Task: estimate the SevenNet-l3i5+D3(BJ) (machine-learned potential) result for the indium gallium arsenide In4Ga3As7 (R3m).
Answer: cell volume per atom 26.1 Å³ per atom

Task: estimate the PBE+U result for CaCr2GeO6 (Cc).
Answer: total magnetic moment per atom 0.60 μ_B/atom

Q: What does PET-OMAD-S (machine-learned potential) give for ordered GaSb0.25P0.75 (P-43m)?
A: The formation energy per atom is -0.28 eV/atom.

Q: What does HSEsol give for the magnesium zirconium nitride Mg4ZrN4 (P-43m)?
A: The calculated lowest direct band-gap energy E_dir is 3.883 eV.